non-crystalline In–Ga–Zn oxide with [In]:[Ga]:[Zn] = 2:1:2, O atom (bonded to 1 In and 2 Ga; to 2 In and 2 Ga without the defect; 3.32 Å from the defect) at an O vacancy (charge +2; the missing O was bonded to 2 In, 1 Ga and 1 Zn; nearest metals Zn at 1.9 Å, Ga at 2.0 Å, In at 2.4 Å, In at 2.6 Å and Ga at 3.3 Å)
functional: HSE06 on r2SCAN geometries
remark: such values missed their lab check; a learned potential made the glass
¹⁷O QCC (C_Q): 4.73 MHz

non-crystalline In–Ga–Zn oxide with [In]:[Ga]:[Zn] = 10:1:1, Zn atom (neighbours O at 2.01, 2.01, 2.02, 2.13 and 2.43 Å; nearest metal Ga at 3.01 Å; 2.42 Å from the defect) at interstitial H (charge +1; as a hydroxyl; nearest metals Zn at 2.4 Å, In at 2.6 Å, Ga at 2.6 Å, In at 2.7 Å and In at 2.8 Å)
functional: HSE06 on r2SCAN geometries
remark: such values missed their lab check; a learned potential made the glass
electric quadrupole interaction constant C_Q(⁶⁷Zn): 13.1 MHz
EFG asymmetry parameter η: 0.73

non-crystalline In–Ga–Zn oxide with [In]:[Ga]:[Zn] = 4:2:3, O atom (bonded to 1 In, 1 Ga and 1 Zn; 3.36 Å from the defect) at an O vacancy holding one H (charge +1; as H on metal; the missing O was bonded to 2 In and 2 Zn; nearest metals In at 2.0 Å, Zn at 2.2 Å, In at 2.3 Å, Zn at 2.6 Å and In at 3.4 Å)
functional: r²SCAN
remark: such values missed their lab check; a learned potential made the glass
¹⁷O QCC (C_Q): 4.18 MHz
EFG asymmetry parameter η: 0.33

cleavage of the Si–N bond in the silicon nitride model cluster Si(NH2)2F-NHSiH3 by aqueous OH⁻ in the presence of N(CH3)4⁺, extra explicit H2O: 3, etchant: 1 mol/L, preassociated, mechanism: associative
functional: ωB97M-V/C-PCM//B3LYP-D4
remark: this method missed its lab check; probably overstates the barrier, as another protonated group would leave first; ωB97M-V's Si-N barriers are far below those from measured etch rates
ΔG‡ at 25 °C (maximum rise in G from the reactants or any prior on- or off-path minimum): 54.4 kJ/mol
log10 of the per-bond transition state theory rate in s⁻¹ at 25 °C with 1 M preformed etchant complex: 3.3

one Ir atom on a perfect, vacancy-free 1H-NbS2 ML sheet (freestanding), adsorbed state, relaxed
functional: rev-vdW-DF2
remark: the same calculation in r2SCAN+rVV10 missed its lab check
out-of-plane distance from the centre plane of the sheet: 1.71 Å

Ge(SiH3)(OH)2-SiH3 + HO2⁻ reaction in aqueous solution (Ge–Si bond oxidation, SiGe cluster model), 1 further explicit water, etchant at 1 mol/L, multistep oxidation
functional: B3LYP-D4/C-PCM
remark: this method missed its lab check; with so few waters the separated reactants lie too high, so the etchant seems too reactive; ωB97M-V's barriers for Ge and SiGe are far above those from measured etch rates
Gibbs energy change at 25 °C on going from the structure at the foot of the ωB97M-V barrier to the one at its top: 33.4 kJ/mol

H-covered Si(001)-2×1, strained by +1.5% in its plane, reaction BH3(g) + H* → BH2* + H2(g) (exchange with a surface group; the two bonds swap partners) at a surface Si atom, 2.44 nm² cell
functional: r2SCAN+rVV10
remark: not checked against measurements; a higher saddle may lie on the way; no saddle was found
E_a (relative to the adsorbed state): 0.77 eV
max(E_j − E_i) over all states i and later states j of the reaction path, including the desorbed state: 0.77 eV

hydroxylated monoclinic ZrO2(-111), with 4.5 bridging OH per nm², reaction Ru(chd)(CO)3 → RuC9H8O3* (in which its C bonds to the surface's O; Ru(chd)(CO)3 = tricarbonyl(1,3-cyclohexadiene)ruthenium), 1.33 nm² cell, gas at 10 Pa
functional: transition-state theory on ωB97M-V//r2SCAN+rVV10
remark: r2SCAN+rVV10 missed its lab check on sticking probabilities; the product can fall back, so it assumes a further step that takes 1 s; with estimated vibrations
log₁₀ of the net reaction rate per surface site (s⁻¹) at 150 °C, side reactions ignored: -11.9
log₁₀ of the net reaction rate per surface site (s⁻¹) at 250 °C, side reactions ignored: -12.7
log₁₀ of the net reaction rate per surface site (s⁻¹) at 350 °C, side reactions ignored: -13.3
log₁₀ of the net reaction rate per surface site (s⁻¹) at 450 °C, side reactions ignored: -13.7

hydroxylated monoclinic HfO2(-111), with 2.3 terminal OH and 2.3 bridging OH per nm², Hf atom (in Br2Hf; bonded to 2 Br, and to 3 O of the surface) of the adsorbed product of the step O-H* + O-HfBr3* → (O)2HfBr2* + HBr (earlier: HfBr4 binds at O-H and loses Br as HBr), coverage 0.76 per nm²
functional: HSE06 ΔSCF on r2SCAN+rVV10 geometries
remark: its lab check passed, but had no case like this; the product may have lower forms; less sure for a transition metal in a compound
Hf 4f7/2 core-level shift with respect to the substrate line: -0.08 eV

δ-Al3Pd2, single-crystalline, (10-10) top surface, in-plane current with I ⟂ [-12-10], specularity parameter p = 0 at all surfaces
functional: r2SCAN + a Boltzmann size-effect model
remark: not checked against measurements; its bulk resistivity comes from a calculation that missed its lab check
square-wire resistivity at 295 K and 5 nm linewidth: 30.4 μΩ cm
square-wire resistivity at 295 K and 10 nm linewidth: 20.6 μΩ cm
square-wire resistivity at 295 K and 20 nm linewidth: 14.7 μΩ cm

diamond-cubic Ge [Fd-3m], vacancy of Ge next to interstitial F, at the measured lattice, charge +1
functional: r²SCAN
q_Bader(Ge) for one atom 2.3 Å from the defect center: 0.52 e
q_Bader(Ge) for one atom 2.5 Å from the defect center: 0.17 e
⟨q_Bader⟩ over 2 Ge atoms at 2.6 Å from the defect centre: 0.07 e
⟨q_Bader⟩ over 2 Ge atoms at 3.7 Å from the defect centre: -0.01 e
⟨q_Bader⟩ over 4 Ge atoms at 3.8 Å from the defect centre: 0.00 e
q_Bader(Ge) for one atom 3.9 Å from the defect center: 0.02 e

low-density amorphous InGaZnO4 (5.53 g/cm³), O atom (neighbours Ga at 1.89 Å (which has 4 O), Ga at 1.91 Å (3 O), In at 2.12 Å (5 O); 3.04 Å from the defect) at an O vacancy (charge +1; the missing O was bonded to 1 Ga and 2 Zn; nearest metals Ga at 1.6 Å, Zn at 1.9 Å, Ga at 3.0 Å, Zn at 3.2 Å and Ga at 3.7 Å)
functional: HSE06 on r2SCAN geometries
remark: a learned potential made the glass; this form is never the stable one in HSE06
atomic s spin population ρ_s in the PAW sphere: 0.005 electrons
on-site p spin magnetisation within the PAW radius: 0.046 electrons

intermediate species in the vapor-phase ligand exchange of Ga(CH3)3 with TiCl4 producing Ga(CH3)2Cl and Ti(CH3)Cl3, spin singlet, original and newly formed bonds coexisting
functional: ωB97X-D3(BJ)
entropy change from the isolated reactants at 298 K and 1 bar: -172.8 J/(mol K)
r(Ga–Ti) for the extra bond linking the two reactants: 2.73 Å
Mayer bond index of the additional Ga–Ti bond joining the two reactants: 0.21
r(C–Ti) for the extra bond linking the two reactants: 2.94 Å
Mayer bond index of the additional C–Ti bond joining the two reactants: 0.17
sum of Hirshfeld atomic charges Σq over the fragment from reactant 1: 0.12 e

(100) surface of Si0.5Ge0.5 in the 2×1 reconstruction with one H at each end of every dimer, etch step (*Ge)2(*GeH)Si(OH) + H2O(g) + H2O(g) → (*Ge)(*GeH)Si(OH)2 + *GeH + H2O(g) (H2O breaking the Si-Ge back bond, with a second H2O as the proton's relay), Si site, starting coordination 1 O (1.66 Å) + 3 Ge (2.39, 2.39, 2.46 Å), rupture of the 2.39 Å bond, lateral cell area 1.22 nm²
functional: transition-state theory on RPBE//r2SCAN+rVV10
remark: r2SCAN+rVV10 missed its lab check on barriers; one random arrangement of the alloy
log10 k (k in s⁻¹, reaction from the adsorbed state, 25 °C): -14.9

SiCl2N(C(CH3)(NCH3))(CH3)* → SiClN(C(CH3)(NCH3))(CH3)* + Cl* on Si-terminated RhSi(011) (MnP-type, b < a < c)
functional: RPBE//rev-vdW-DF2
remark: not checked against measurements
reaction energy relative to isolated adsorbed species, without coadsorbate interactions: -0.77 eV

H⁻ production by DEA to gas-phase RhHCl2 with RhCl2 as the neutral fragment
functional: ωB97M-V//ωB97X-D3(BJ)
remark: not checked against measurements; a ground state's spin is unsure
E_th (thermochemical, 0 K): 1.48 eV

reaction H2* + Cl* → HCl* + H* on Mo/N-terminated β-Mo2N(001)
functional: rev-vdW-DF2
remark: not checked against measurements
reaction energy relative to isolated adsorbed species, without coadsorbate interactions: 1.62 eV

fluorite AuAl2(110) with a flat, clean surface, 153 Å² surface cell
functional: PBEsol + spin-orbit coupling + Boltzmann transport
remark: the same calculation in r2SCAN missed its lab check on pure metals; the bare face reconstructs in this cell
drift-momentum loss fraction 1 − p on electron scattering (specular = 0): 0.271
Δρ·d per surface, thick-film limit, averaged over current directions: 5.41 μΩ cm nm
resistivity size-effect coefficient per surface, Δρ × t, thick-film limit, transport along [1-10]: 3.22 μΩ cm nm
resistivity size-effect coefficient per surface, Δρ × t, thick-film limit, transport along [001]: 7.69 μΩ cm nm
non-specularity 1 − p of electron scattering, unrelaxed geometry (0 if specular): 0.212
(ρ − ρ_bulk)·d per surface of a thick film in the fully diffuse limit: 19.94 μΩ cm nm

ThCr2Si2-type Pd2LaAs2, r²SCAN geometry
functional: r2SCAN + spin-orbit coupling
Fermi velocity averaged over the Fermi surface: 6.53 ×10⁵ m/s

α-quartz GeO2 [P3121], interstitial H, in its lowest form at each charge
functional: DD-r2SCAN
remark: not checked against measurements
lowest principal elastic dipole moment at charge +1 and E_F = E_v (positive sign: defect expands the lattice): -1.8 eV
middle eigenvalue of the elastic dipole tensor, charge state +1, E_F at the valence band maximum (positive for lattice expansion): 0.2 eV
elastic dipole tensor, max. principal value (q = +1, E_F at VBM, > 0 for expansion): 1.6 eV

SiCO glass without hydrogen (carbon content 9 at.%, represented by Si42C10O64), one CO molecule, at one cell's bottleneck, in a ring of 12 Si, 1 C and 11 O atoms, centred 2.84 Å from the nearest atom of the undisturbed glass, closest contact C to O 2.85 Å, at the transition state
functional: r2SCAN+rVV10
remark: the glass is a bond-switching model; for the intact gas, which may also react with the glass
QTAIM charge of the molecule: 0.00 e
internuclear distance of the molecule's bond: 1.137 Å
greatest distance moved by any atom of the glass: 0.04 Å
strain energy of the glass network: 0.00 eV

fluorine incorporated in place of oxygen in an amorphous oxide of In, Ga and Zn in the atomic ratio 1:2:1, E_F = E_CBM, chemical potentials from ½F2 and ½O2, O site with bonds of 1.99 Å to Zn, 2.16 and 2.23 Å to In and 2.18 Å to Ga before substitution
functional: DD-PBE0
remark: a learned potential made the glass; not checked against measurements; one site in one model; includes a lasting rearrangement of the glass
E_f (q = -1): -0.53 eV

gas-phase reaction CH3CH(CH3)CH2CH(CH3)CH3 → CH3CH(CH2)CH3 + CH3CHCH3
functional: optB88-vdW//PBE0-D3(BJ)
reaction enthalpy at 298 K: 339.3 kJ/mol

vacant O site in a stack of non-crystalline Ta2O5 between TiN(001) contacts with 5.2×10¹⁴ more O atoms per cm², in a-Ta2O5, 8.6 Å from the outermost atomic plane of the electrode at interface 1, coordinated by 3 Ta, 8.6×10¹³ cm⁻²
functional: LAK
remark: one site in one model; includes a wider rearrangement of the stack; a lone defect's would differ; not checked against measurements
defect formation energy at the electrode Fermi level, referenced to O2 molecules: 4.69 eV
energy to scavenge this O into the electrode by exchange with an inner N, which moves towards or into the interface (ΔE < 0 favourable): 5.04 eV
E_scav(O), this site → pre-existing V_N in the electrode (negative = exothermic): 0.09 eV
ΔE_seg of O from this site to the nearer interface (negative = favourable): 3.11 eV

I⁻ production by DEA to gas-phase SiH2ClI with SiH2Cl as the neutral fragment
functional: PBE0-D3(BJ)//ωB97X-D3(BJ)
remark: not checked against measurements
E_th (thermochemical, 0 K): 0.17 eV

atomic H adsorbed on amorphous SiO2 with 4.1 OH per nm², coverage 0.69 per nm²
functional: r2SCAN+rVV10
remark: one small patch, and a learned potential made the glass; the surface is metastable, as it has a lower form
net charge of the adsorbed species by Bader partitioning: 0.01 e
vacuum energy level shift on adsorption: 0.00 eV
absolute value of the Hirshfeld magnetic moment on the adsorbate: 0.87 Bohr magnetons

4H-SiC [P63mc], C on Si's site next to interstitial H, 4H polytype, charge 0, spin 1/2, on the hexagonal site of Si, about Cs symmetry, nucleus: C with 1 H at 1.09 Å and 3 Si at 1.85 Å, 2.74 Å from the atom with the most spin
functional: DD-PBE0 on HSE06 geometries
isotropic ¹³C hyperfine coupling constant: 44.0 MHz
b(¹³C) (where A∥ = a + 2b): 5.75 MHz
local spin population from Voronoi analysis: 0.047 electrons

amorphous GaZnO_x (Ga/Zn = 2/1), O atom (bonded to 2 Ga and 1 Zn; 3.49 Å from the defect) at an O vacancy holding one H (charge -1; as H on metal; the missing O was bonded to 2 Ga and 1 Zn; nearest metals Ga at 1.4 Å, Zn at 1.5 Å, Ga at 2.1 Å, Zn at 3.1 Å and Ga at 3.3 Å)
functional: r²SCAN
remark: such values missed their lab check; a learned potential made the glass; metals trap two of the electrons, and in HSE06 such forms are almost never as stable as charge +1
¹⁷O QCC (C_Q): 5.56 MHz
EFG asymmetry parameter η: 0.41

beta-Si3N4 [P6_3/m, No. 176], nitrogen–silicon divacancy, nitrogen site having 3 silicon neighbours, mean distance 1.74 Å, excess of spin-up over spin-down worth 1 μB at charge 0 and 0 μB at charge -1, charge 0 relaxed to a metastable form
functional: HSE
remark: such barriers missed their lab check, and real ones can be far lower
nonradiative hole capture barrier in the Marcus approximation, charge state -1 before capture: 0.04 eV

butane adsorbed on bare Cu(111), non-dissociative adsorption, θ = 1.14 nm⁻²
functional: r2SCAN+rVV10
surface distortion energy: 0.00 eV
E_def(adsorbate): 0.01 eV
interaction energy of adsorbate and substrate frozen in their adsorbed geometries: -0.53 eV
ΔE_c,nl on adsorption (nonlocal dispersion term): -0.35 eV

the gas-phase dissociative electron attachment e⁻ + WSF3 → WSF2 + F⁻
functional: ωB97M-V//ωB97X-D3(BJ)
remark: not checked against measurements
E_th (thermochemical, 0 K): 1.50 eV

MgCl2(10-14), ligand transfer Cl* + H(Me2amd) → Me2amd* + HCl (Me2amd = N,N'-dimethylacetamidinate), which hands Me2amd to a top Mg atom (originally bonded to 5 Cl), 1.56 nm² cell
functional: r2SCAN+rVV10
remark: this method missed its lab check on barriers; a lower path may exist; the saddle may be that of another motion
activation energy E_a, referenced to the adsorbed state: 2.13 eV
transition state energy with respect to the separated reactants: 0.67 eV
reverse activation barrier relative to the adsorbed products: 0.28 eV